DFT results

Formula, Case, Theory, Remark, Result
interstitial molecular N2 in amorphous indium zinc oxide (In:Zn = 1:2), "E_F = E_C, N2 gas reference, site bordering a void, molecular N2 for q = 0, one N without metal bonds, the other with N–In bond length 2.45 Å", HSE06, a learned potential made the glass; not checked against measurements; without dispersion; one site in one model, defect formation energy E^f[X^q] for q = 0 1.61 eV
AlH3Br adsorbed on the Al-terminated Al3Ta(110) surface, -, r2SCAN+rVV10//rev-vdW-DF2, the same calculation in rev-vdW-DF2 missed its lab check, "formation energy relative to Al(s), HBr(g) and H2(g) -2.61 eV"
CH3N(CH)CH2CH2N(CH3)CH3(ads) on CoAl(110) with Al/Co termination, -, r2SCAN+rVV10//rev-vdW-DF2, "the same calculation in rev-vdW-DF2 missed its lab check; some starts fell apart, so it may be short-lived; the slab's lower magnetic state isn't used", "energy of formation from CH4(g), NH3(g) and H2(g) 5.58 eV"
adsorbed Ta(HBr)(NH)Br4 on ε-TaN(10-11) (N termination), -, rev-vdW-DF2, "this method missed its lab check; some starts fell apart, so it may be short-lived", "formation energy relative to Ta(s), HBr(g), NH3(g) and H2(g) -6.52 eV"
CH2C(O)CHCO adsorbed on Ru(10-11), -, r2SCAN+rVV10//rev-vdW-DF2, the same calculation in rev-vdW-DF2 missed its lab check, "energy of formation from CH4(g), H2O(g) and H2(g) 3.18 eV"
CHNH2 adsorbed on the Si-terminated Mo3Si(110) surface, -, optB88-vdW//rev-vdW-DF2, the same calculation in rev-vdW-DF2 missed its lab check, "energy of formation from CH4(g), NH3(g) and H2(g) 0.82 eV"
cyclo-CCHCH2CHCHCHCHCH adsorbed on Cu(111), -, rev-vdW-DF2, this method missed its lab check, "E_f (vs. CH4(g), H2(g)) 9.71 eV"
"NH on Si-precovered (16.1 nm⁻²), Si-terminated CoSi2(111)", slab cell with a surface area of 1.12 nm², r2SCAN+rVV10//rev-vdW-DF2, the same calculation in rev-vdW-DF2 missed its lab check on clean surfaces, "E_f (vs. NH3(g), H2(g)) 0.54 eV; adsorption energy relative to that on the clean surface (positive = destabilized) 0.12 eV"
SiI(CH3)2 on Mo(110), -, optB88-vdW//rev-vdW-DF2, "the same calculation in rev-vdW-DF2 missed its lab check; some starts fell apart, so it may be short-lived", "formation energy referenced to gas-phase CH4, SiH4, HI and H2 -0.48 eV"
fluorine-on-oxygen substitutional defect in InGaZnO4 (amorphous), "parent site O, CN = 4: Ga 1.83 Å, In 2.11 Å, In 2.18 Å, In 2.27 Å, Fermi level: CBM, references: ½F2, ½O2", HSE06 (relaxed in HSE06), a learned potential made the glass; not checked against measurements; one site in one model; includes a lasting rearrangement of the glass, defect formation energy E^f[X^q] for q = -1 1.00 eV
CH3CHC(O)CHCHCHCH on Rh(111), -, optB88-vdW//rev-vdW-DF2, the same calculation in rev-vdW-DF2 missed its lab check, "energy of formation from CH4(g), H2O(g) and H2(g) 5.55 eV"
cyclo-CCCH2CH2CCH(O)CH2CH2 adsorbed on Ir(211), -, RPBE//rev-vdW-DF2, the same calculation in rev-vdW-DF2 missed its lab check, "energy of formation from H2O(g), CH4(g) and H2(g) 10.31 eV"